DFT results

crystal & space group & case & theory & E_ads of CH3 (MLIP energy and geometry, no DFT relaxation) [eV] \\
\hline
ZrPt27Au17B6 & P3m1 & (0001) facet, slab: large & learned potential, on a structure that it relaxed and DFT didn't & 0.94 \\